DFT results

At the rSCAN level, CdBaO2 [P3121, trigonal] (remark: doubtful: it includes the strain energy of another functional's geometry) shows a formation enthalpy of -2.01 eV per atom. At the MACE-MPA-0 (machine-learned potential) level, ordered Ta0.5Nb0.5MoC [P3m1, trigonal] shows a formation enthalpy of -0.35 eV per atom. At the HSE06 level, AgZr4Hf [P4/mmm, tetragonal] (remark: doubtful: it includes the strain energy of another functional's geometry) shows a formation enthalpy of 0.01 eV per atom. At the WC level, Cu5Mg [P6/mmm, hexagonal] shows a formation enthalpy of -0.02 eV per atom. At the HSE06 level, IrGaGe [F-43m] shows a formation enthalpy of -0.36 eV per atom. At the r2SCAN level, Cu4ScY3Si4 [C2/m, monoclinic] shows a formation enthalpy of -0.72 eV per atom. According to r2SCAN+D3(BJ), VGaO4 [I41/a, tetragonal] (remark: doubtful: it relaxed to a cell whose proportions differ from the given one's by over 8%) has a formation enthalpy of -2.21 eV per atom. According to r2SCAN, ZnAuBaGe2 [I4mm, tetragonal] has a formation enthalpy of -0.44 eV per atom. According to PBEsol, Cs2PbBrCl2I [Imm2] has a formation enthalpy of -1.57 eV per atom. According to PBEsol, ordered CdSe0.25Te0.75 [I-42m, tetragonal] has a formation enthalpy of -0.42 eV per atom. At the mBEEF level, TaZr2TiN4 [Pmm2] (remark: doubtful: it includes the strain energy of another functional's geometry) shows a formation enthalpy of -1.57 eV per atom. At the HSE06 level, V2SnBaO8 [P-3m1, trigonal] shows a formation enthalpy of -2.47 eV per atom.